interstitial H in amorphous In-Mg oxide (In:Mg = 5:1) (145-atom sample no. 3, Fermi level at the conduction band minimum, against ½H2) was studied in DD-PBE0 (remark: a learned potential made the glass; not checked against measurements), where its formation energy at the most stable site (charge +1) equals -1.15 eV and its formation energy at the most stable site (charge -1, counting only the hydride at -1) equals 0.93 eV.
H_i in a-In-Ga-Zn-O (In:Ga:Zn = 3:1:1) (structure 4, 168 atoms per cell, EF = EC, μ = ½E(H2)) was studied in HSE06 (relaxed in HSE06) (remark: a learned potential made the glass; not checked against measurements; includes a lasting rearrangement of the glass), where its formation energy at the most stable site (charge -1, as a hydroxyl beside two trapped electrons) equals 0.35 eV.
H_i in a-In-Ga-Sn-O (In:Ga:Sn = 4:1:1) (structure 3, 155 atoms per cell, EF = EC, μ = ½E(H2)) was studied in DD-PBE0 (remark: a learned potential made the glass; not checked against measurements), where its formation energy at the most stable site (charge +1) equals -1.21 eV and its formation energy at the most stable site (charge -1, counting only the hydride at -1) equals 0.88 eV.
Within HSE06, H_i in a-In-Sn-Zn-O (In:Sn:Zn = 1:1:1) (structure 2, 150 atoms per cell, EF = EC, μ = ½E(H2)) (remark: a learned potential made the glass; not checked against measurements; includes a lasting rearrangement of the glass) is found to have a formation energy at the most stable site (charge -1, as a hydroxyl beside two trapped electrons) of -0.16 eV.
interstitial H in amorphous In-Si-O with an In/Si atomic ratio of 5/1 (sample mean, EF at the conduction-band edge, referenced to ½H2) was studied in DD-PBE0 (remark: a learned potential made the glass; not checked against measurements), where its formation energy at the most stable site (charge +1) equals -0.96 eV and its formation energy at the most stable site (charge -1, counting only the hydride at -1) equals 0.27 eV.
interstitial H in amorphous In-Si oxide (In:Si = 14:1) (152-atom sample no. 2, Fermi level at the conduction band minimum, against ½H2) was studied in r2SCAN (remark: a learned potential made the glass; not checked against measurements), where its formation energy at the most stable site (charge +1) equals -1.64 eV and its formation energy at the most stable site (charge -1, counting only the hydride at -1) equals 1.22 eV.
Within HSE06, H_i in a-In-Ga-Mg-O (In:Ga:Mg = 1:1:1) (structure 6, 154 atoms per cell, EF = EC, μ = ½E(H2)) (remark: a learned potential made the glass; not checked against measurements) is found to have a formation energy at the most stable site (charge +1) of -0.65 eV and a formation energy at the most stable site (charge -1, counting only the hydride at -1) of 0.29 eV.
Within HISS, interstitial H in amorphous In-Hf-Zn oxide (In:Hf:Zn = 3:1:2) (145-atom sample no. 2, Fermi level at the conduction band minimum, against ½H2) (remark: a learned potential made the glass; not checked against measurements) is found to have a formation energy at the most stable site (charge +1) of -0.53 eV, a formation energy at the most stable site (charge -1, counting only the hydride at -1) of 0.25 eV and a formation energy at the most stable site (charge -1, as a hydroxyl beside two trapped electrons) of 0.34 eV.
Within DD-PBE0, H_i in a-In-Al-Zn-O (In:Al:Zn = 3:1:2) (structure 1, 154 atoms per cell, EF = EC, μ = ½E(H2)) (remark: a learned potential made the glass; not checked against measurements; includes a lasting rearrangement of the glass) is found to have a formation energy at the most stable site (charge -1, as a hydroxyl beside two trapped electrons) of -0.40 eV.
H_i in a-In-W-Zn-O (In:W:Zn = 3:1:2) (structure 6, 155 atoms per cell, EF = EC, μ = ½E(H2)) was studied in HSE06 (remark: a learned potential made the glass; not checked against measurements; includes a lasting rearrangement of the glass), where its formation energy at the most stable site (charge -1, as a hydroxyl beside two trapped electrons) equals -1.20 eV.
V_O in a-In-Ga-Zn-O (In:Ga:Zn = 2:1:2) (structure 1, 161 atoms per cell, EF = EC, μ = ½E(O2)) was studied in HISS (remark: a learned potential made the glass; not checked against measurements), where its formation energy at the most stable site (charge +2) equals 2.16 eV.
interstitial H in amorphous Sn-Zn-O with an Sn/Zn atomic ratio of 1/1 (structure 3, 155 atoms per cell, EF = EC, μ = ½E(H2)) was studied in r2SCAN (remark: a learned potential made the glass; not checked against measurements; includes a lasting rearrangement of the glass), where its formation energy at the most stable site (charge -1, as a hydroxyl beside two trapped electrons) equals -0.17 eV.
V_O in a-In-Ga-Zn-O (In:Ga:Zn = 5:1:3) (structure 2, 168 atoms per cell, EF = EC, μ = ½E(O2)) was studied in DD-PBE0 (remark: a learned potential made the glass; not checked against measurements), where its formation energy at the most stable site (charge +2) equals 1.79 eV.
H_i in a-In-Sn-Zn-O (In:Sn:Zn = 4:1:1) (structure 5, 150 atoms per cell, EF = EC, μ = ½E(H2)) was studied in r2SCAN (remark: a learned potential made the glass; not checked against measurements), where its formation energy at the most stable site (charge +1) equals -1.81 eV and its formation energy at the most stable site (charge -1, counting only the hydride at -1) equals 1.10 eV.
Within DD-PBE0, interstitial H in amorphous In-W-O with an In/W atomic ratio of 14/1 (structure 2, 156 atoms per cell, EF = EC, μ = ½E(H2)) (remark: a learned potential made the glass; not checked against measurements) is found to have a formation energy at the most stable site (charge +1) of -0.85 eV and a formation energy at the most stable site (charge -1, counting only the hydride at -1) of 0.35 eV.
H_i in a-In-Ga-Zn-O (In:Ga:Zn = 1:1:2) (structure 2, 162 atoms per cell, EF = EC, μ = ½E(H2)) was studied in DD-PBE0 (remark: a learned potential made the glass; not checked against measurements), where its formation energy at the most stable site (charge +1) equals -0.42 eV.